Simulation summary

According to DFT-PBEsol, single-layer In$_2$S$_3$ with an α-In$_2$Se$_3$-type structure (under -2% biaxial strain, homogeneous polarization switching with fixed lattice constants) (remark: not checked against measurements) has a switching barrier of 15.94 meV per 5-atom cell.